Calculated properties

We ran r2SCAN+rVV10 on the δ-NbN(100)/orthorhombic BaZnF₄(010) interface and found that its shortest interatomic distance across the interface is 2.35 Å and its interfacial dipole shift is 0.831 eV.
When the hexagonal Ti(0001)/hexagonal ZnO(112̄0) interface is calculated with r2SCAN+rVV10, the shortest interatomic distance across the interface is 1.94 Å and the interfacial dipole shift is 0.226 eV.
We ran r2SCAN+rVV10 on the C15 MgCu₂(110)/rhombohedral AlF₃(101̄4) interface, lattice match 2 and found that its shortest interatomic distance across the interface is 2.02 Å and its interfacial dipole shift is -2.02 eV.
We ran r2SCAN+rVV10 on the bcc Ta(100)/wurtz-stannite Cu₂HgSiSe₄(010) interface and found that its shortest interatomic distance across the interface is 2.54 Å and its interfacial dipole shift is -0.681 eV.
When the cubic TiN(100)/tetragonal PrOI(001) interface is calculated with r2SCAN+rVV10, the shortest interatomic distance across the interface is 3.19 Å and the interfacial dipole shift is -0.303 eV.
When the hexagonal Ti₂AlC(0001)/c-BN(100) interface, lattice match 2 is calculated with r2SCAN+rVV10, the shortest interatomic distance across the interface is 1.94 Å and the interfacial dipole shift is -2.07 eV.
We ran r2SCAN+rVV10 on the hexagonal Be(0001)/chalcopyrite CuBS₂(101) interface, lattice match 3 and found that its shortest interatomic distance across the interface is 2.07 Å and its interfacial dipole shift is 0.943 eV.
We ran r2SCAN+rVV10 on the cubic NiAl(110)/TiO₂(100) (P4₂/mnm) interface, lattice match 2 and found that its shortest interatomic distance across the interface is 1.86 Å and its interfacial dipole shift is -0.563 eV.
We ran r2SCAN+rVV10 on the tetragonal Mo₅Ge₃(110)/trigonal GaAsO₄(011̄2) interface and found that its shortest interatomic distance across the interface is 2.06 Å.
We ran r2SCAN+rVV10 on the tetragonal TiSb₂(101)/monoclinic Bi₂O₃(010) interface and found that its shortest interatomic distance across the interface is 1.73 Å and its interfacial dipole shift is 1.12 eV.
We ran r2SCAN+rVV10 on Im-3m Nb(110) on Pn-3m SiC2N4(110) and found that its shortest interatomic distance across the interface is 2.09 Å and its interfacial dipole shift is 0.419 eV.
We ran r2SCAN+rVV10 on the fcc Ag(110)/cubic ZrO₂(110) interface and found that its shortest interatomic distance across the interface is 2.37 Å and its interfacial dipole shift is 0.942 eV.
When Fm-3m Pt(110) on P213 ZrOS(110) is calculated with r2SCAN+rVV10, the shortest interatomic distance across the interface is 2.28 Å and the interfacial dipole shift is 0.317 eV.
We ran r2SCAN+rVV10 on the orthorhombic PtGe(101)/rhombohedral Bi₂Te₃(0001) interface and found that its shortest interatomic distance across the interface is 2.66 Å and its interfacial dipole shift is 0.472 eV.
When P-3m1 Tm2O2S(0001) on Fd-3m Si(111), fit 3 is calculated with r2SCAN+rVV10, the shortest interatomic distance across the interface is 1.72 Å.
We ran r2SCAN+rVV10 on P4/mmm FePd(001) on P-4m2 Ga2AsP(001) [zincblende (100)] and found that its shortest interatomic distance across the interface is 2.53 Å and its interfacial dipole shift is -0.263 eV.
We ran r2SCAN+rVV10 on the fcc Co(110)/orthorhombic AlGaN₂(100) [wurtzite (11-20)] interface, lattice match 2 and found that its shortest interatomic distance across the interface is 1.96 Å and its interfacial dipole shift is -0.0436 eV.
When the orthorhombic RuB₂(110)/orthorhombic SiS₂(110) interface is calculated with r2SCAN+rVV10, the shortest interatomic distance across the interface is 1.97 Å and the interfacial dipole shift is 1.07 eV.
We ran r2SCAN+rVV10 on the tetragonal ZrS(001)/rhombohedral SrCN₂(011̄2) interface, lattice match 2 and found that its shortest interatomic distance across the interface is 2.34 Å and its interfacial dipole shift is 1.10 eV.
When the α2-Ti₃Al(101̄0)/hexagonal MgTe(101̄0) interface is calculated with r2SCAN+rVV10, the shortest interatomic distance across the interface is 2.61 Å and the interfacial dipole shift is -1.01 eV.
We ran r2SCAN+rVV10 on the TaN(101̄0) (P6̄m2)/tetragonal HfO₂(001) interface and found that its shortest interatomic distance across the interface is 2.10 Å and its interfacial dipole shift is 0.0541 eV.
We ran r2SCAN+rVV10 on the fcc Al(100)/tetragonal SrWO₄(001) interface and found that its shortest interatomic distance across the interface is 1.93 Å and its interfacial dipole shift is 1.46 eV.
When the bcc W(100)/monoclinic SrGeO₃(101̄) interface is calculated with r2SCAN+rVV10, the shortest interatomic distance across the interface is 1.80 Å and the interfacial dipole shift is 0.919 eV.
We ran r2SCAN+rVV10 on the cubic Th₃P₄(100)/cubic Si(100) interface and found that its shortest interatomic distance across the interface is 2.22 Å and its interfacial dipole shift is -1.15 eV.
We ran r2SCAN+rVV10 on the tetragonal TiAl(101)/trirutile Bi₂MgO₆(100) interface, lattice match 2 and found that its shortest interatomic distance across the interface is 1.86 Å and its interfacial dipole shift is -2.74 eV.
When the hexagonal Ti₂AlC(0001)/bcc Cr(110) interface, lattice match 2 is calculated with r2SCAN+rVV10, the shortest interatomic distance across the interface is 2.65 Å.
When P6/mmm ScB2(0001) on R-3m Ba3P2O8(0001) is calculated with r2SCAN+rVV10, the shortest interatomic distance across the interface is 3.45 Å and the interfacial dipole shift is 1.44 eV.
We ran r2SCAN+rVV10 on the α-MoB(001)/cubic BP(110) interface and found that its shortest interatomic distance across the interface is 1.82 Å and its interfacial dipole shift is -0.438 eV.
When the L12 CuAu₃(100)/tetragonal HgI₂(001) interface is calculated with r2SCAN+rVV10, the shortest interatomic distance across the interface is 2.58 Å and the interfacial dipole shift is 0.413 eV.
We ran r2SCAN+rVV10 on the hexagonal BeO(101̄0)/cubic Si(100) interface and found that its shortest interatomic distance across the interface is 1.84 Å and its interfacial dipole shift is -1.41 eV.
When the fcc Cu(111)/orthorhombic Zr₃N₄(100) interface is calculated with r2SCAN+rVV10, the shortest interatomic distance across the interface is 1.93 Å and the interfacial dipole shift is 1.29 eV.
When the bcc K(110)/rhombohedral NaHoS₂(101̄4) interface is calculated with r2SCAN+rVV10, the shortest interatomic distance across the interface is 3.18 Å and the interfacial dipole shift is -0.354 eV.